With r2SCAN, we obtain for Sn2GeC7 in Imm2 a formation energy of 1.03 eV per atom.
Calculations on ZrTiSi2 in P21/m (-0.5% biaxial strain in the (100) plane) with PBE yield a volume per atom of 16.3 Å3/atom.